First-principles data

Mn2NbMoO8 (Pm) by PET-OMat-S (machine-learned potential) (remark: without LO-TO splitting) -> highest-frequency Γ mode without LO–TO splitting 738 cm-1
KScZr2O6 (#38) by MACE-MPA-0+D3(BJ) (machine-learned potential) -> softest optical mode frequency at q = 0 (negative if unstable) 59.73 cm-1
PdNiSi (F-43m) by LDA -> ΔEf -0.20 eV atom⁻¹
marcasite iron disulphide, (001) in-plane biaxial strain of +1.5% by GGA-PBE -> calculated band gap 0.71 eV